{"formula": "RuMoGe2", "sg": "P21", "xc": "PBE", "remark": "doubtful: it includes the strain energy of another functional's geometry", "formation enthalpy [eV atom⁻¹]": -0.10}
{"formula": "tetragonal HfO2", "case": "neutral vacancy on the Hf sublattice, 24-atom cell", "xc": "optB86b-vdW", "total spin moment per cell [μB]": 4, "largest on-site spin moment [μB]": 0.591}
{"formula": "Na2InAgH4O4", "sg": "I-42m", "xc": "PBE", "mh* (harmonic average over directions) [m₀]": 0.255}
{"formula": "SnZrSrBaO6", "sg": "I-4", "xc": "PBEsol", "excess enthalpy over a mechanical mixture of I4/m Sr2ZrSnO6 and I4/m Ba2ZrSnO6 [meV/atom]": 7.730}
{"formula": "ordered P2Se2.5S0.5", "sg": "Cm", "xc": "r²SCAN+D4", "formation enthalpy [eV atom⁻¹]": 0.01}
{"formula": "W3NbTa2", "sg": "Pm", "xc": "revPBE", "theoretical bandgap [eV]": 0.00}
{"formula": "Bi2MnTe4", "sg": "R-3m", "case": "free-standing 2D crystal, 2 layers", "xc": "SCAN", "ionization potential [eV]": 4.61}
{"formula": "Nb3Ta2ZrN6", "sg": "Amm2", "case": "substitutional O impurity at the N site (next to 3 Nb, 2 Ta and 1 Zr), 8.33% O", "xc": "PW91", "density of electronic states g(E) within roughly 0.4 eV on either side of the Fermi level [states/eV per atom]": 0.256}